{"formula": "rhombohedral ordered PbS0.375Se0.5Te0.125", "sg": "R3m", "xc": "PBE0", "theoretical direct band gap [eV]": 1.389}
{"formula": "YIn2AlN4", "sg": "Pm", "xc": "M11", "theoretical direct band gap [eV]": 7.237}
{"formula": "rhombohedral LaHBr2", "sg": "R3m", "case": "cell parameters taken from LaHCl2", "xc": "r2SCAN+D3(BJ)", "theoretical direct band gap [eV]": 3.983}
{"formula": "Pb3SiO6", "sg": "R-3", "xc": "M11", "theoretical direct band gap [eV]": 6.989}
{"formula": "trigonal ordered Hg0.25Zn0.75S0.25Te0.75", "sg": "P3m1", "case": "+2.4% (10-10) biaxial strain", "xc": "revPBE0", "remark": "doubtful", "theoretical direct band gap [eV]": 1.062}
{"formula": "trigonal Ga2AlAs3", "sg": "P3m1", "xc": "CAM-B3LYP", "theoretical direct band gap [eV]": 4.018}
{"formula": "monoclinic As4Se5", "sg": "P2_1/m", "case": "pressure: 6 GPa", "xc": "HSE06+D3(BJ)", "theoretical direct band gap [eV]": 1.514}
{"formula": "triclinic LiSe", "sg": "P-1", "xc": "BEEF-vdW", "theoretical direct band gap [eV]": 0.981}
{"formula": "1T-SnSe2", "case": "pressure: 1 GPa", "xc": "DD-r2SCANH", "theoretical direct band gap [eV]": 1.959, "experiment": "SnSe2 (CdI2 type (C6), P-3m1) at ambient pressure: smallest direct gap 1.62 eV (direct transition, optical absorption)"}
{"formula": "Cu2CdSnSSe3", "sg": "Cm", "xc": "PBE0+SOC", "theoretical direct band gap [eV]": 1.415}
{"formula": "RbKZn2P2", "sg": "P-3m1", "xc": "vdW-DF3-opt2", "theoretical direct band gap [eV]": 0.788}
{"formula": "tetragonal CGe2Si5", "sg": "I-42m", "xc": "HSE06 hybrid DFT", "theoretical direct band gap [eV]": 0.853}
{"formula": "trigonal Ba3SrNb2O9", "sg": "P-3m1", "xc": "SCAN0", "theoretical direct band gap [eV]": 5.672}
{"formula": "rhombohedral Cs2RbMg3H9", "sg": "R-3m", "xc": "HSE06 hybrid DFT", "theoretical direct band gap [eV]": 4.464}
{"formula": "tetragonal ordered Cs0.5Rb0.5CdP", "sg": "P4mm", "xc": "PBEsol0+SOC", "theoretical direct band gap [eV]": 1.865, "isotropic shear modulus μ (Hill approximation) [GPa]": 16.97, "VRH Young's modulus [GPa]": 41.74, "c11 [GPa]": 70.96, "c12 [GPa]": 12.72, "c13 [GPa]": 13.85}
{"formula": "tetragonal ordered In0.4Ga0.2Al0.4N", "sg": "I-4m2", "xc": "DD-r2SCANH+SOC", "theoretical direct band gap [eV]": 2.566}
{"formula": "tetragonal CsKOsO4", "sg": "I-4", "xc": "SCAN+rVV10", "theoretical direct band gap [eV]": 1.855}
{"formula": "Sn2Ge2SSe3", "sg": "Pm", "case": "+1% biaxial strain in the (001) plane", "xc": "r2SCANh+SOC", "theoretical direct band gap [eV]": 1.612}
{"formula": "cubic Al2Zr2O7", "sg": "Fd-3m", "xc": "HSE06 hybrid DFT", "theoretical direct band gap [eV]": 1.199}
{"formula": "CdHg4Zn3Te8", "sg": "R3m", "xc": "HISS+SOC", "theoretical direct band gap [eV]": 0.599}
{"formula": "orthorhombic Cs2HgClBr3", "sg": "Immm", "xc": "TPSS", "theoretical direct band gap [eV]": 2.240}
{"formula": "tetragonal YGaN2", "sg": "P-4m2", "case": "uniaxial strain ε = +0.5% along [100]", "xc": "MVS", "theoretical direct band gap [eV]": 2.392}
{"formula": "monoclinic SnSeS4", "sg": "P2/m", "case": "pressure: 8 GPa", "xc": "MS0", "theoretical direct band gap [eV]": 1.709}
{"formula": "Pb2Sn4Se5Te", "sg": "P3m1", "xc": "SCAN", "theoretical direct band gap [eV]": 0.284}
{"formula": "rhombohedral ordered Mg0.2Hg0.2Zn0.6Se", "sg": "R3m", "xc": "HSE06 hybrid DFT", "theoretical direct band gap [eV]": 1.302}
{"formula": "orthorhombic As2S3", "sg": "Pnma", "xc": "HSE06+D3(BJ)", "theoretical direct band gap [eV]": 1.879, "experiment": "As2S3 (phase not stated): smallest direct gap 2.9 eV (single crystal, optical absorption and reflectivity)"}
{"formula": "scheelite-type BaWO4", "sg": "I41/a", "case": "at 3 GPa", "xc": "optB88-vdW", "theoretical direct band gap [eV]": 4.781}
{"formula": "rhombohedral BaSrAsI", "sg": "R3m", "case": "-1.6% (11-20) biaxial strain", "xc": "HSE06 hybrid DFT", "theoretical direct band gap [eV]": 2.028, "strain energy per atom [meV per atom]": 3.344, "mean in-plane stress (negative in compression) [GPa]": -0.876}
{"formula": "cubic CaGeF6", "sg": "Fm-3m", "case": "pressure: 4 GPa", "xc": "HSE06 hybrid DFT", "theoretical direct band gap [eV]": 9.131}
{"formula": "rhombohedral BeMg2Zn2Te5", "sg": "R3m", "xc": "DSH", "theoretical direct band gap [eV]": 3.166}
{"formula": "In3GaN2As2", "sg": "Cm", "case": "+1% biaxial strain in the (010) plane", "xc": "revM11", "theoretical direct band gap [eV]": 4.026}
{"formula": "monoclinic Al2Se2S", "sg": "Cm", "case": "cell parameters taken from Ga2Se2S", "xc": "evGW0@r2SCAN", "theoretical direct band gap [eV]": 3.688}